Calculated properties

When Rh3Zn4 (R-3) is calculated with DFT-r2SCAN, the calculated Eg is 0.00 eV.
When NaCu(SO4)F (C2/c, No. 15) is calculated with r2SCAN+U, the shear modulus μ is 27 GPa and the Young modulus is 70 GPa.
We ran Boltzmann equation in PET-MAD, on a structure that the potential relaxed and DFT didn't on ZnS (zinc monosulfide) (F-43m, No. 216) (temperature: 300, grain: 20) and found that its κl,avg (grain size 20 nm, 300 K, MLIP-BTE) is 4.66 W m⁻¹ K⁻¹.
We ran DFT-r2SCAN on the (1 0 2) facet of Fe5SiB2 (I4/mcm, No. 140) and found that its surface formation energy is 2.35 J/m^2.